| Crystal | Space group | Case | Method | Remark | Result |
|---|---|---|---|---|---|
| tetragonal Mg4IrCu | I422 | P = 2.5 GPa | DFT-r2SCAN | - | volume 17.4 Å3/atom |
| tetragonal V4GaSi | P4/mmm | - | SCAN | doubtful: it includes the strain energy of another functional's geometry | E_f -0.36 eV/atom |
| BiSbSTeSe | Cm | - | PET-OMat-S+D3(BJ) (machine-learned potential) | - | frequency of the lowest Γ-point optical mode (negative values denote imaginary frequencies) 42.13 cm⁻¹ |
| tetragonal WRuIr2 | I-4m2 | - | HSE12s | - | volume 14.1 Å3/atom |
| BiAlF6 | R-3 | - | vdW-DF3-opt2 | doubtful: it relaxed to a cell whose proportions differ from the given one's by over 8%; without LO-TO splitting | highest-frequency Γ mode without LO–TO splitting 568 cm⁻¹ |
| orthorhombic VWNbC3 | Imm2 | - | HISS+SOC | doubtful: the run may have ended in a false, metastable or unconverged electronic or spin state | DOS near E_F (about ±0.2 eV) 0.258 states/eV per atom |
| tetragonal Bi3O4Br | P4/mmm | - | GW (G0W0@r²SCAN) | - | calculated bandgap 1.64 eV |
| triclinic CaAgI5Br | P1 | lattice fixed to that of SrAgI5Br | DFT-r2SCAN | doubtful: it relaxed to a cell whose proportions differ from the given one's by over 8% | calculated bandgap 0.00 eV |
| monoclinic BaSi4O9 | C2 | lattice fixed to that of PbSi4O9 | mTASK | - | calculated bandgap 7.98 eV |
| orthorhombic Nb5Cr | Cmmm | - | DFT-r2SCAN | - | volume 17.0 Å3/atom |
| monoclinic MgCdV2O7 | C2 | - | DFT-PBEsol | - | calculated bandgap 2.62 eV |
| tetragonal Ti3Zn2In | P4/mmm | - | DFT-PBEsol | - | DOS near E_F (about ±0.2 eV) 1.038 states/eV per atom; G_VRH 56.20 GPa; polycrystalline Young's modulus (Hill) 145.4 GPa; elastic tensor component C11 161.2 GPa; elastic tensor component C12 94.76 GPa; elastic tensor component C13 95.26 GPa |